Sc₂InN (space group P6₃/mmc) / r²SCAN / phonon-limited resistivity at room temperature along the most conductive direction (r2SCAN) 15.89 μΩ-cm / r2SCAN electrical resistivity anisotropy ratio (max/min) 4.97 / ρ_ph(77 K) from Ziman's formula with r2SCAN 2.80 μΩ-cm / phonon-limited (1/ρ)(dρ/dT) at room temperature from r2SCAN 0.396 % per K / r2SCAN Drude scattering time τ at room temperature 12.1 fs / intraband plasma energy at the r2SCAN level 4.32 eV
Tb₂MgNi₆Al₇Si₂ (space group Cmmm) / r²SCAN / phonon-limited resistivity at room temperature along the most conductive direction (r2SCAN) 7.78 μΩ-cm / r2SCAN electrical resistivity anisotropy ratio (max/min) 2.65 / ρ_ph(77 K) from Ziman's formula with r2SCAN 1.53 μΩ-cm / phonon-limited (1/ρ)(dρ/dT) at room temperature from r2SCAN 0.387 % per K / r2SCAN Drude scattering time τ at room temperature 19.8 fs / intraband plasma energy at the r2SCAN level 4.35 eV
Sc₃ZnAl₇Ge (space group I4/mmm) / r²SCAN / phonon-limited resistivity at room temperature along the most conductive direction (r2SCAN) 14.34 μΩ-cm
LaZn₂Si₂ (space group I4/mmm) / r²SCAN / phonon-limited resistivity at room temperature along the most conductive direction (r2SCAN) 12.50 μΩ-cm / r2SCAN electrical resistivity anisotropy ratio (max/min) 2.48 / ρ_ph(77 K) from Ziman's formula with r2SCAN 3.36 μΩ-cm / phonon-limited (1/ρ)(dρ/dT) at room temperature from r2SCAN 0.367 % per K / r2SCAN Drude scattering time τ at room temperature 8.4 fs / intraband plasma energy at the r2SCAN level 5.31 eV